Within MACE-MPA-0+D3(BJ) (machine-learned potential), Mg$_2$Pb$_3$S$_4$Se (R3m) is found to have a formation energy per atom of -0.9 eV per atom. Ni$_3$LuSi$_2$ (P6/mmm) was studied in MACE-MPA-0 (machine-learned potential), where its formation energy per atom equals -0.7 eV per atom. Within DFT-LDA, SrAuO2 (R-3m) is found to have a formation energy per atom of -1.6 eV per atom. TiScO3 (Pm-3m) was studied in r2SCAN meta-GGA, where its formation energy per atom equals -3.0 eV per atom. Within HSE06 hybrid DFT, Nb2MoSi2 (P4/mbm) is found to have a formation energy per atom of -0.6 eV per atom. Li2AlH5 (P4/mmm) was studied in RPA@r2SCAN, where its formation energy per atom equals -0.1 eV per atom. Ga$_3$Al$_3$Ag$_2$Fe (P$\bar{6}$2m) was studied in MS-B86bl (remark: doubtful: it includes the strain energy of another functional's geometry), where its formation energy per atom equals -0.1 eV per atom. Within MS2, Au$_2$AgPSe$_4$ (I$\bar{4}$2m) (remark: doubtful: it includes the strain energy of another functional's geometry) is found to have a formation energy per atom of 0.1 eV per atom. Within RPA@r2SCAN, Sn$_2$Ir (Fm$\bar{3}$m) is found to have a formation energy per atom of -0.3 eV per atom. Al$_6$Cu$_3$Pt (P3m1) was studied in vdW-DF-C09 (remark: doubtful: it includes the strain energy of another functional's geometry), where its formation energy per atom equals -0.3 eV per atom. SrCoHgGa2 (P4/mmm) was studied in HSE06 hybrid DFT (remark: doubtful: it includes the strain energy of another functional's geometry), where its formation energy per atom equals -0.2 eV per atom. Within DFT-LDA, MoNbTi$_2$Si$_4$ (Pmmm) is found to have a formation energy per atom of -0.5 eV per atom. Within DFT-LDA, VBaH$_6$ (R$\bar{3}$) (remark: doubtful: it includes the strain energy of another functional's geometry) is found to have a formation energy per atom of -0.1 eV per atom. Co2PdPtMn8 (C2/m) was studied in HSE06 hybrid DFT (remark: doubtful: the cell isn't fully relaxed), where its formation energy per atom equals -0.2 eV per atom. Within r2SCAN meta-GGA, InNi$_2$Y (P6$_3$/mmc) is found to have a formation energy per atom of -0.4 eV per atom. C$_4$H$_{12}$F$_2$CuN$_{20}$ (P4nc) was studied in SevenNet-l3i5+D3(BJ) (machine-learned potential), where its formation energy per atom equals -0.2 eV per atom.